DFT results

At the GGA-PBE level, MgO<sub>6</sub>Zn<sub>5</sub> [P3m1, #156] shows a formation energy of -1.64 eV per atom.
At the GGA-PBEsol level, O<sub>6</sub>ScSr<sub>2</sub>Ta [Amm2, #38] shows a formation energy of -3.24 eV per atom.
According to GGA-PBE, CoRuSi<sub>2</sub> [P4/mmm, #123] has a formation energy of -0.50 eV per atom.
At the GGA-PBE level, Ba<sub>2</sub>O<sub>6</sub>SbV [P4/mmm, #123] shows a formation energy of -2.28 eV per atom.
At the MACE-MPA-0 (machine-learned potential) level, Ca<sub>2</sub>O<sub>6</sub>PSb [Fm-3m, #225] shows a formation energy of -2.14 eV per atom.
According to r²SCAN, GaN<sub>4</sub>Sb<sub>3</sub> [P-43m, #215] has a formation energy of 0.78 eV per atom.
According to r²SCAN, Re2S2SeTe [P3m1] (remark: doubtful: it includes the strain energy of another functional's geometry) has a formation energy of -0.15 eV per atom.
According to SevenNet-0 (machine-learned potential), La<sub>3</sub>O<sub>6</sub>Y [P3m1, #156] has a formation energy of -3.47 eV per atom.
At the DFT-LDA level, ordered ZrS<sub>1.5</sub>Se<sub>0.5</sub> [P3m1, #156] (remark: doubtful: it includes the strain energy of another functional's geometry) shows a formation energy of -1.59 eV per atom.
At the DFT-LDA level, MoSeTe [P6<sub>3</sub>mc, #186] (remark: doubtful: it includes the strain energy of another functional's geometry) shows a formation energy of -0.48 eV per atom.
At the LAK level, ordered Ta<sub>0.6</sub>Nb<sub>0.4</sub>C [R-3m, #166] (remark: doubtful: it includes the strain energy of another functional's geometry) shows a formation energy of -0.64 eV per atom.
According to AM05, SnSi4C5 [I-4] (remark: doubtful: it includes the strain energy of another functional's geometry) has a formation energy of -0.02 eV per atom.
At the GGA-PBE level, CN<sub>3</sub>NbW<sub>3</sub> [P3m1, #156] shows a formation energy of -0.49 eV per atom.
According to PET-MAD-S 1.6+D3(BJ) (machine-learned potential), BiCs<sub>4</sub>H<sub>12</sub>Ta [P-3m1, #164] has a formation energy of 0.09 eV per atom.
According to GGA-PBEsol, Br<sub>3</sub>Cl<sub>3</sub>Cs<sub>2</sub>Pb<sub>2</sub> [P-4m2, #115] has a formation energy of -1.47 eV per atom.
According to DFT-LDA, AlBN<sub>2</sub> [Pmma, #51] (remark: doubtful: it includes the strain energy of another functional's geometry) has a formation energy of -1.23 eV per atom.